Calculated properties

Within PBEsol, a (110) film of Zr2NbIn (about 12 Å thick, with Pb for the outermost In) is found to have an electron work function of 4.31 eV.

Within r²SCAN+SOC, the PdAgSn4 (1 0 1) surface (space group #123) (7.6 Å film) is found to have an electron work function of 4.30 eV.

Within r2SCAN, the BaPd2Ge (11-20) surface (space group #166) (4.4 Å film) is found to have an electron work function of 3.33 eV.

Within r2SCAN, the Li4CuNBr2 (1 0 0) surface (space group #71) (9.1 Å film) is found to have an electron work function of 3.20 eV.